1. gas-phase reaction Ir(allyl)(cod) + H2 → IrH(cod) + propene, cod: 1,5-cyclooctadiene: r2SCAN-D4//PBE0-D3(BJ) (remark: not checked against measurements) heat of reaction at 298 K (ΔH, negative if exothermic) 124.2 kJ mol⁻¹
2. BBr3 + Si2H6 → BBr2SiH3 + SiH3Br (silylation, gas phase): ωB97M-V//ωB97X-D3(BJ) (remark: not checked against measurements) heat of reaction ΔH at 298 K -10.8 kJ mol⁻¹, ΔG_rxn (100 °C, 1 bar) -21.8 kJ mol⁻¹, ΔG_rxn (200 °C, 1 bar) -24.3 kJ mol⁻¹, ΔG_rxn (300 °C, 1 bar) -26.6 kJ mol⁻¹, ΔG_rxn (400 °C, 1 bar) -28.9 kJ mol⁻¹
3. gas-phase reaction MoO2HF → MoO2 + HF: CCSD(T)//PBE0-D3(BJ) (remark: not checked against measurements; a large T1 diagnostic) heat of reaction at 298 K (ΔH, negative if exothermic) 301.4 kJ mol⁻¹
4. gas-phase oxygen transfer MoO2(acac)2 + CO → MoO(acac)2 + CO2, acac: acetylacetonate: PBE0-D3(BJ)//ωB97X-D3(BJ) (remark: the same calculation in ωB97M-V missed its lab check on transition metals' reaction enthalpies) heat of reaction ΔH at 298 K -40.8 kJ mol⁻¹
5. gas-phase protolysis Ni(CH2CHCH2)Cp + HI → NiCpI + CH3CHCH2: r2SCAN-D4//ωB97X-D3(BJ) (remark: the same calculation in ωB97M-V missed its lab check on transition metals' reaction enthalpies) heat of reaction ΔH at 298 K -57.6 kJ mol⁻¹
6. the gas-phase reaction SiCl2F2 → SiClF2 + Cl: r2SCAN-D4//PBE0-D3(BJ) ΔH_rxn at 298 K 468.6 kJ mol⁻¹
7. gas-phase reaction CH3C(O)OH + cyclo[OSiH2OSiH2OSiH2] → CH3C(O)OSiH2OSiH2OSiH2OH, second reactant: a molecular model of a siloxane ring of three Si; surface modeled: silica: ωB97M-V//ωB97X-D3(BJ) (remark: not checked against measurements) heat of reaction ΔH at 298 K -25.8 kJ mol⁻¹, ΔG_rxn (100 °C, 1 bar) 28.9 kJ mol⁻¹, ΔG_rxn (200 °C, 1 bar) 43.9 kJ mol⁻¹, ΔG_rxn (300 °C, 1 bar) 58.8 kJ mol⁻¹, ΔG_rxn (400 °C, 1 bar) 73.4 kJ mol⁻¹
8. gas-phase reaction Sb(NEt2)3 + NH3 → Sb(NH2)(NEt2)2 + HNEt2: PBE0-D3(BJ) (remark: not checked against measurements) heat of reaction at 298 K (ΔH, negative if exothermic) 0.8 kJ mol⁻¹, reaction entropy ΔSr (298 K, 1 bar) 41 J/(mol K)
9. gas-phase reaction Ga(iPr)3 → GaH(iPr)2 + propene: PBE0-D3(BJ) (remark: not checked against measurements) heat of reaction at 298 K (ΔH, negative if exothermic) 104.0 kJ mol⁻¹, reaction entropy ΔSr (298 K, 1 bar) 192 J/(mol K)
10. gas-phase reaction Sn(iPr)Cl3 → SnHCl3 + propene: PBE0-D3(BJ) (remark: not checked against measurements) heat of reaction at 298 K (ΔH, negative if exothermic) 135.0 kJ mol⁻¹, reaction entropy ΔSr (298 K, 1 bar) 164 J/(mol K)
11. gas-phase reaction Hf(OtBu)4 + NH3 → Hf(NH2)(OtBu)3 + tBuOH: ωB97M-V//PBE0-D3(BJ) (remark: not checked against measurements) heat of reaction at 298 K (ΔH, negative if exothermic) 77.1 kJ mol⁻¹, reaction free energy at 298 K and 1 bar 72 kJ mol⁻¹, reaction free energy at 500 K and 1 bar 65 kJ mol⁻¹, reaction free energy at 700 K and 1 bar 58 kJ mol⁻¹
12. the gas-phase reaction MoOCl4 → MoOCl3 + Cl: RPBE//PBE0-D3(BJ) ΔH_rxn at 298 K 207.0 kJ mol⁻¹
13. the gas-phase reaction Al(EtCp)Cl2 → AlHCl2 + cyclo[C(CHCH3)CHCHCHCH]: rev-vdW-DF2//PBE0-D3(BJ) (remark: not checked against measurements) ΔH_rxn at 298 K 163.0 kJ mol⁻¹
14. the gas-phase ligand exchange In(CH3)3 + Zn(C2H5)2 → In(C2H5)(CH3)2 + Zn(C2H5)(CH3): ωB97M-V//ωB97X-D3(BJ) (remark: not checked against measurements) heat of reaction ΔH at 298 K -5.2 kJ mol⁻¹, ΔG_rxn (100 °C, 1 bar) -6.8 kJ mol⁻¹, ΔG_rxn (200 °C, 1 bar) -7.3 kJ mol⁻¹, ΔG_rxn (300 °C, 1 bar) -7.7 kJ mol⁻¹, ΔG_rxn (400 °C, 1 bar) -8.2 kJ mol⁻¹
15. gas-phase reaction SiH3I → SiHI + H2: r2SCAN-D4//PBE0-D3(BJ) (remark: not checked against measurements) ΔH_rxn at 298 K 198.1 kJ mol⁻¹
16. homogeneous gas-phase protolytic reaction between Al(C2H5)3 and HCOOH producing Al(C2H5)2(HCOO) and C2H6: CCSD(T)//ωB97X-D3(BJ) heat of reaction ΔH at 298 K -226.5 kJ mol⁻¹
17. the gas-phase abstraction IrH(CO)4 + H → Ir(CO)4 + H2: r2SCAN-D4//ωB97X-D3(BJ) (remark: the same calculation in ωB97M-V missed its lab check on transition metals' reaction enthalpies; strong spin-orbit coupling is left out) heat of reaction ΔH at 298 K -135.7 kJ mol⁻¹
18. the gas-phase reaction CH2CHCHCCCH2 → CH2CCHCCCH2 + H: ωB97M(2)//PBE0-D3(BJ) (remark: not checked against measurements) ΔH_rxn at 298 K 379.9 kJ mol⁻¹
19. gas-phase reaction IrCl(cod) + NH3 → Ir(NH2)(cod) + HCl, cod: 1,5-cyclooctadiene: r2SCAN-D4//PBE0-D3(BJ) (remark: not checked against measurements; a species has a lower, rearranged form) heat of reaction at 298 K (ΔH, negative if exothermic) 112.5 kJ mol⁻¹
20. gas-phase reaction Si3H8 → SiH3SiHSiH3 + H: ωB97M-V//PBE0-D3(BJ) (remark: not checked against measurements) ΔH_rxn at 298 K 363.5 kJ mol⁻¹
21. gas-phase reaction cyclo[CH(SiCl3)CHCHCHCH] → cyclo[C(SiCl3)CHCHCHCH] + H: PBE0-D3(BJ) (remark: not checked against measurements) ΔH_rxn at 298 K 334.0 kJ mol⁻¹, reaction entropy ΔS at T = 298 K and p = 1 bar 129 J/(mol K)
22. gas-phase reaction CoCl2(tmeda) + H2O → CoCl(OH)(tmeda) + HCl, tmeda: tetramethylethylenediamine: PBE0-D3(BJ) (remark: not checked against measurements) heat of reaction at 298 K (ΔH, negative if exothermic) 104.2 kJ mol⁻¹, reaction entropy ΔSr (298 K, 1 bar) 5 J/(mol K)
23. the gas-phase reaction CH3CH(CH3)CH3 → CH3C(CH3)CH3 + H: optB88-vdW//PBE0-D3(BJ) (remark: not checked against measurements) ΔH_rxn at 298 K 388.8 kJ mol⁻¹
24. homogeneous gas-phase protolytic reaction between MoF6 and HCl producing MoClF5 and HF: ωB97M-V//ωB97X-D3(BJ) (remark: this method missed its lab check on transition metals' reaction enthalpies) heat of reaction ΔH at 298 K 36.0 kJ mol⁻¹, ΔG_rxn (100 °C, 1 bar) 31.6 kJ mol⁻¹, ΔG_rxn (200 °C, 1 bar) 30.4 kJ mol⁻¹, ΔG_rxn (300 °C, 1 bar) 29.2 kJ mol⁻¹, ΔG_rxn (400 °C, 1 bar) 28.0 kJ mol⁻¹
25. gas-phase reaction Al(C2H5)2(CH3) → Al(C2H5)2 + CH3: RPBE//PBE0-D3(BJ) (remark: not checked against measurements) ΔH_rxn at 298 K 301.6 kJ mol⁻¹
26. gas-phase reaction IrHF5 → IrF4 + HF: CCSD(T)//PBE0-D3(BJ) (remark: not checked against measurements) heat of reaction at 298 K (ΔH, negative if exothermic) -211.0 kJ mol⁻¹
27. gas-phase reaction Al(CH3CH(CH3)O)(CH3)2 + SiF(OH)(OSiH3)2 → Al(OSiF(OSiH3)2)(CH3)2 + CH3CH(CH3)OH, second reactant: a molecular model of a silanol beside a fluoride; surface modeled: silica: r2SCAN-D4//ωB97X-D3(BJ) (remark: not checked against measurements; the pair has a much lower bound form, so the molecule may stay on the site instead; the new group bends back onto the metal, which a surface may not allow) heat of reaction ΔH at 298 K -35.1 kJ mol⁻¹
28. the gas-phase reaction Al(Me-amd)I2 → AlI2 + Me-amd, Me-amd: N,N'-dimethylacetamidinate: ωB97M-V//PBE0-D3(BJ) (remark: not checked against measurements) ΔH_rxn at 298 K 503.1 kJ mol⁻¹
29. gas-phase reaction RuBr3 + H2 → RuHBr2 + HBr: PBE0-D3(BJ) (remark: not checked against measurements) heat of reaction at 298 K (ΔH, negative if exothermic) 34.2 kJ mol⁻¹, reaction entropy ΔSr (298 K, 1 bar) 26 J/(mol K)
30. gas-phase reaction cyclo[C(CH3)CH2CH2CH2CH] → MeCpH + H2, MeCpH: 1-methylcyclopentadiene: ωB97M(2)//PBE0-D3(BJ) (remark: not checked against measurements) ΔH_rxn at 298 K 107.7 kJ mol⁻¹
31. gas-phase reaction Al(CH3CH(CH3)O)(CH3)2 + cyclo[OSiH2OSiH2OSiH2OSiH2] → Al(OSiH2OSiH2OSiH2OSiH2OCH(CH3)2)(CH3)2, second reactant: a molecular model of a siloxane ring of four Si; surface modeled: silica: r2SCAN-D4//ωB97X-D3(BJ) (remark: not checked against measurements; the new group bends back onto the metal, which a surface may not allow; the bond is only partly broken in the product) heat of reaction ΔH at 298 K -107.5 kJ mol⁻¹
32. gas-phase protolysis Si(CH3)3(N(CH3)2) + CH3OH → Si(CH3)2(N(CH3)2)(OCH3) + CH4: ωB97M-V//ωB97X-D3(BJ) heat of reaction ΔH at 298 K -120.9 kJ mol⁻¹, ΔG_rxn (100 °C, 1 bar) -113.3 kJ mol⁻¹, ΔG_rxn (200 °C, 1 bar) -110.6 kJ mol⁻¹, ΔG_rxn (300 °C, 1 bar) -107.8 kJ mol⁻¹, ΔG_rxn (400 °C, 1 bar) -104.8 kJ mol⁻¹